DFT results

According to DFT (PBEsol), MnFe2Pd2Ni7 (space group Pmm2) (under biaxial strain of +3% in the (001) plane) has a density of electronic states g(E) within roughly 0.4 eV on either side of the Fermi level of 0.888 states/eV per atom, a spin polarization P close to the Fermi level of -42.58 %, a largest on-site spin moment of 3.395 μ_B, an elastic strain energy of 14.40 meV/atom and an average of the two in-plane principal stresses (tension taken as positive) of 6.274 GPa. At the DFT (PBEsol) level, Ti3Ru (space group Fm-3m) (at p = 5 GPa) shows a density of electronic states g(E) within roughly 0.2 eV on either side of the Fermi level of 1.703 states/eV per atom, an average band velocity magnitude at EF of 3.227 10⁵ m/s, a largest on-site spin moment of 0.000 μ_B and a spin polarization P close to the Fermi level of -7.95 %. According to r2SCAN meta-GGA, In2VF6 (space group C2/m) (spins antiparallel between neighbouring (001) planes) (remark: doubtful: it includes the strain energy of another functional's geometry) has a total energy referenced to the ferromagnetically initialised calculation of -32.67 meV per V atom. At the DFT (PBEsol) level, ordered In0.8Al0.2N (space group Cm) (under biaxial strain of -1.5% in the (001) plane) shows an elastic strain energy of 4.339 meV/atom and an average of the two in-plane principal stresses (tension taken as positive) of -3.155 GPa.